a bilayer of boron phosphide on WSSe (S-W-Se from the bottom) in AbA Ab stacking, sites lettered from the bottom, anions in capitals, strained to a common lattice
functional: LDA
remark: not checked against measurements
energy relative to AbA Bc stacking: 47.41 meV per unit cell
interlayer spacing between the facing atomic planes: 3.639 Å
electrostatic potential step (vacuum above minus below): 742.7 mV

rock-salt MgO co-substituted on the Mg site by 1 B and 1 Li in 16 formula units, lowest-energy arrangement identified, zero stress, space group Cm (No. 8)
functional: r2SCAN+rVV10
remark: not checked against measurements
effective coordination number of B: 3
largest displacement of B from its ideal site: 1.02 Å
mean bond length of Li: 2.063 Å
shortest bond of Li: 1.946 Å
effective coordination number of Li: 5.2
largest displacement of Li from its ideal site: 0.25 Å

rutile SnO2 (P42/mnm), Mo on Sn's site, in its lowest form at each charge
functional: HSE06
remark: the supercell may bias an open shell's anisotropy; not checked against measurements
transition level above the valence band top at a hydrostatic volume change of -1.5% (+2/+1): 1.231 eV
transition level above the valence band top at a hydrostatic volume change of +1.5% (+2/+1): 1.242 eV
transition level above the valence band top at -2% biaxial strain in the (001) plane (+2/+1): 1.175 eV
transition level above the valence band top at +2% biaxial strain in the (001) plane (+2/+1): 1.336 eV
transition level above the valence band top at -1% strain under uniaxial stress along [100] (+2/+1): 1.230 eV
transition level above the valence band top at +1% strain under uniaxial stress along [100] (+2/+1): 1.245 eV

second transition state in the aqueous oxidation of the Ge-Ge bond of GeH(GeH3)(OH)-GeH3 (a cluster model of germanium) by H2O2 with HF, 3 further explicit waters, etchant at 1 mol/L, its parts already together, multistep oxidation; at this point: Ge-O forms, Ge-Ge breaks, O-O breaks and H transfer
functional: ωB97M-V/SMD//B3LYP-D4
Ge-Ge Wiberg bond order (bond to the leaving group): 0.74
intrinsic atomic orbital charge on the central Ge: 0.66 e
intrinsic atomic orbital charge on the leaving Ge: 0.28 e

a Si dangling bond (backed by three O) near the interface of SiO2 on Si(001), 3.1 Å into the amorphous SiO2 from interface 1, total charge 0, reaction: Si• + HF → Si-F + H
functional: r²SCAN
remark: one path at one site in one model; the products have a lower arrangement; not checked against measurements
energy of the final state relative to the neutral dangling bond alone and HF in the gas: -1.20 eV

monoclinic zirconium dioxide, Y atom occupying a Zr lattice site next to a vacancy on the O sublattice, defect charge 0, S = 1/2, O position (3 × Zr, d_avg = 2.09 Å), ~C1 point symmetry
functional: PBEsol on HSE06 geometries
net spin on all the O atoms: 0.31 electrons
net spin on all the Y atoms: 0.14 electrons
net spin on all the Zr atoms: 0.55 electrons

cubic yttria (Ia-3), F atom occupying an O lattice site next to a Zr atom occupying an Y lattice site, charge -2, on the Y site with 6 O at 2.25 to 2.33 Å, atom: F with 4 Y at 2.30 to 2.41 Å and 5 O at 2.57 to 2.71 Å, part of the defect
functional: PBEsol ΔSCF on r2SCAN geometries
remark: such values missed their lab check, which had only other elements; the ground state's spin is unsure
core-level F 1s binding-energy shift (relative to F on O's site at charge +1): -1.89 eV

amorphous Ga-Zn-O with Ga:Zn = 1:2, O atom (bonded to 3 Ga at 1.84 to 2.05 Å), non-defective cell, melt-quench realization 5
functional: LAK on r2SCAN geometries
remark: such values missed their lab check; a learned potential made the glass
quadrupole coupling C_Q of ¹⁷O: 4.28 MHz

cubic diamond (carbon), substitutional Pt impurity, charge +1, spin 1/2, about C3v symmetry, nucleus: C with 3 C at 1.49 to 1.52 Å and 1 Pt at 1.86 Å, 3.12 Å from the atom with the most spin, mean of 3 alike
functional: HSE06
isotropic ¹³C hyperfine coupling a: 2.15 MHz
axial ¹³C hyperfine coupling b (A∥ = a + 2b): 4.21 MHz
net spin on the atom (in its Voronoi cell): 0.038 electrons
net s spin on the atom (in its PAW sphere): 0.001 electrons
net p spin on the atom (in its PAW sphere): 0.017 electrons

unsaturated bond on a Si atom bonded to three O atoms, close to the interface of SiO2 on Si0.75Ge0.25(001) strained to match Si, 3.6 Å into the amorphous SiO2 from interface 2, total charge 0, reaction: Si-H + NH3 → Si-NH2 + H2
functional: RPBE
remark: one path at one site in one model; the reactants have a lower arrangement; the products have a lower arrangement; not checked against measurements
reaction energy (final less initial state): -0.31 eV

amorphous-phase SrTiO3, reaction Ti-O + H2 → Ti-H + H-O of one molecule with one Ti-O bond, one site chosen for a low-lying TS, bond length 1.79 Å, attacked Ti neighbors: 5 O, leaving O neighbors: 1 Ti + 3 Sr, angles to the bond: 108°, 119°, 131°
functional: rev-vdW-DF2 on r2SCAN+rVV10 geometries
remark: the same calculation in r2SCAN+rVV10 missed its lab check on reaction energies; a learned potential made the glass; other bonds change too; the search is unsure in glasses with a metal; reducing the cations instead may be far more favourable; the attacked bond doesn't fully break
reaction energy (from the free gas and the empty glass, negative if favourable): 0.38 eV

diamond cubic Si (Fd-3m), Au on Si's site next to interstitial Mn, charge -1, spin 5/2, about C3v symmetry, nucleus: Si with 3 Si at 2.33 to 2.39 Å, 1 Au at 2.43 Å and 1 Mn at 2.76 Å, 2.76 Å from the atom with the most spin, mean of 3 alike
functional: DD-PBE0 on HSE06 geometries
remark: sensitive to the k-mesh; rough, as it's sensitive to the k-mesh; the isotropic part lacks core polarization
isotropic ²⁹Si hyperfine coupling a: -6.35 MHz
axial ²⁹Si hyperfine coupling b (A∥ = a + 2b): -1.71 MHz

SiHCl3* → SiCl3* + H*, Ni/Si-terminated NiSi(111), 1.9 Me-amd nm⁻² precoverage, 1.54 nm² cell, Me-amd: N,N'-dimethylacetamidinate
functional: harmonic transition-state theory on RPBE//rev-vdW-DF2
remark: the layer rearranges into a higher form than its reference, and a lower one may exist; the search may have missed a lower arrangement of the layer; any barrier to entering the layer is left out; may be too fast, as any rise to the separated fragments isn't counted
log10 of the reaction probability per collision from the gas (300 °C, if the layer doesn't block it): -8.0

bare hexagonal La2O3(0001), etch step *OH + *OH → *O + H2O(g) (H2O forming from OH and a neighbouring OH; once the site has reacted with 2 HF), 1.20 nm² cell
functional: HSE06-D3(BJ)//r2SCAN+rVV10
remark: the initial surface may have a lower form
computed gap of the thin slab with its surface states (before the step): 5.06 eV
highest occupied level of the slab (before the step, relative to vacuum): -6.13 eV
lowest unoccupied level of the slab (before the step, relative to vacuum): -1.07 eV

amorphous In-Zn-O with In:Zn = 1:2, O atom (neighbours Zn at 1.95 Å (which has 4 O), Zn at 2.00 Å (4 O), In at 2.10 Å (5 O), Zn at 2.45 Å (3 O); 3.34 Å from the defect) at an O vacancy (charge 0; the missing O was bonded to 1 In and 2 Zn; nearest metals Zn at 1.6 Å, Zn at 1.6 Å, In at 1.9 Å, Zn at 3.3 Å and Zn at 3.4 Å)
functional: HSE06 ΔSCF on r2SCAN geometries
remark: not checked against measurements; a learned potential made the glass
core-level O 1s binding-energy shift (relative to its element's mean in the defect-free film): 0.14 eV

elementary step Al(CH3)F2* + * → AlF2* + CH3* on Mo(110)
functional: harmonic transition-state theory on rev-vdW-DF2
remark: this method missed its lab check on barriers; no saddle, as the path falls straight to the products
log10 of the forward rate constant in s⁻¹ (200 °C): 10.0
log10 of the forward rate constant in s⁻¹ (300 °C): 10.2
log10 of the forward rate constant in s⁻¹ (400 °C): 10.4
log10 of the backward rate constant in s⁻¹ (300 °C, per site at unit coverages): 7.5

MoSi2 (molybdenum disilicide) (I4/mmm), Ir diffusing by the vacancy mechanism, Ir_Si + V_Si start, lowest-energy pair with Ir on the Mo site, rich limits from the elemental phases or spontaneous vacancy formation, competing phases ignored
functional: PBEsol on r2SCAN geometries
remark: the same calculation in r2SCAN missed its lab check; may not be converged with the cell's size; an upper bound; diffusion in real samples may be far faster
activation energy of diffusion with equilibrium vacancies (Mo-rich): 1.81 eV
activation energy of diffusion with equilibrium vacancies (Si-rich): 2.71 eV

oxygen vacancy with 2 incorporated hydrogen atoms near the interface of amorphous HfO2 on amorphous SiO2, a-SiO2 side of interface 1, d = 5.5 Å
functional: r²SCAN
remark: one site in one model; not checked against measurements
binding energy (positive if bound) relative to 2 free H atoms (charge +1 before and after): 4.14 eV
binding energy (positive if bound) relative to 2 free H atoms (charge 0 before and after): 4.47 eV
binding energy (positive if bound) relative to 2 free H atoms (Fermi level at mid-gap of amorphous HfO2): 4.47 eV
binding energy (positive if bound) relative to 2 free H atoms (Fermi level at the CBM of amorphous HfO2): 4.47 eV

bixbyite In2O3 (Ia-3), N on O's site next to a vacancy of In, charge 0, spin 1, on the In site with 6 O at a mean 2.19 Å, about C1 symmetry, nucleus: In with 6 O at 2.12 to 2.22 Å, 4.91 Å from the atom with the most spin
functional: r2SCAN on HSE06 geometries
remark: the isotropic part lacks core polarization
isotropic ¹¹⁵In hyperfine coupling a: 7.92 MHz
axial ¹¹⁵In hyperfine coupling b (A∥ = a + 2b): 0.60 MHz

CH3CH2CHCH2* dissociation to CH3CHCHCH2* + H* at the (100) surface of rhodium
functional: r2SCAN+rVV10//rev-vdW-DF2
remark: the same calculation in rev-vdW-DF2 missed its lab check
activation barrier from the adsorbed reactant: 0.14 eV
energy of the transition state relative to the gas-phase reactant: -1.69 eV

periclase (magnesium oxide), B atom occupying a Mg lattice site next to a Sc atom occupying a Mg lattice site, ground-state structure at each charge state q
functional: r²SCAN
remark: the supercell may bias an open shell's anisotropy; not checked against measurements
lowest principal value of the elastic dipole (positive if it expands the crystal) (charge +1, Fermi level at the valence band top): 3.1 eV
middle principal value of the elastic dipole (positive if it expands the crystal) (charge +1, Fermi level at the valence band top): 3.5 eV
highest principal value of the elastic dipole (positive if it expands the crystal) (charge +1, Fermi level at the valence band top): 11.7 eV

Mn replacing Ni at the coincidence heterointerface of NiAl(110) and the Ta-terminated (0001) face of WC-prototype TaN, most favorable segregation site, 1 solute per 1.51 nm², supercell with 13:20 surface cells, rotation angle 16.1°, in-plane strains in TaN of 1.5% and -0.6%
functional: r²SCAN
remark: an idealized interface, with no sites tried inside the TaN
shortest Mn-Al distance from the solute: 2.50 Å
shortest Mn-Ta distance from the solute: 2.66 Å
shortest Mn-Ni distance from the solute: 2.79 Å
Hirshfeld magnetic moment of the Mn solute: 2.95 μB
Voronoi volume of the Mn solute: 13.9 Å³

Al0.25Ga0.75N capped with Si3N4 on its polar surfaces, Al atom (bonded to 3 N at 1.76 to 1.89 Å; 2.2 Å from the defect's centre; 1.1 Å into the Al0.25Ga0.75N from the interface at the N face (000-1) of Al0.25Ga0.75N) at an N vacancy (charge +1; 3.3 Å into the Al0.25Ga0.75N from the interface at the N face (000-1) of Al0.25Ga0.75N) in a stack
functional: PBEsol ΔSCF on HSE06 geometries
remark: atoms' shifts narrowly missed their lab check; one small model of the interface; the frozen core made Al's shifts 12% off in test molecules
core-level Al 2p binding-energy shift (relative to the mean line inside the Al0.25Ga0.75N without the defect): 0.88 eV
initial-state part of the Al 2p shift (relative to the mean line inside the Al0.25Ga0.75N without the defect): 1.10 eV
final-state (screening) part of the Al 2p shift (relative to the mean line inside the Al0.25Ga0.75N without the defect): -0.22 eV

In2O3 (Ia-3) with S on 2.08% of the O sites (9.5×10²⁰ cm⁻³), periodic array of neutral dopants, at the undoped r2SCAN lattice, no spin-orbit coupling
functional: TASK on r2SCAN geometries
remark: not checked against measurements
shift of the valence band edge on doping (aligned at the host's cores): 0.008 eV
spectral weight kept by the valence band edge: 97 %
share of the valence band edge on S: 7.8 %
shift of the conduction band edge on doping (aligned at the host's cores): 0.076 eV
spectral weight kept by the conduction band edge: 98 %
share of the conduction band edge on S: 1.1 %